First-principles data

r2SCAN on HSE06 geometries run on wurtzite AlN, carbon-for-nitrogen substitution, charge +1, spin 1, about C1 symmetry, nucleus: Al with 3 N at 1.85 Å and 1 C at 2.15 Å, 2.15 Å from the atom with the most spin finished: aluminum-27 nuclear quadrupole coupling eQV_zz/h = 17.0 MHz, site spin magnetisation (Voronoi-cell integration) = 0.067 electrons
HSE06 run on corundum (Al2O3), iron in an interstitial position, charge -1, spin 1/2, about C1 symmetry, nucleus: Al with 6 O at 1.73 to 2.02 Å, 4.49 Å from the atom with the most spin (remark: this charge is never the stable one) finished: aluminum-27 nuclear quadrupole coupling eQV_zz/h = -12.1 MHz, η = 0.15, site spin magnetisation (Voronoi-cell integration) = -0.003 electrons, spin-up minus spin-down s occupation in the atom's PAW sphere = -0.002 electrons, local p-channel spin population (PAW-sphere projection) = -0.002 electrons, d contribution to the site's PAW-sphere spin magnetisation = -0.001 electrons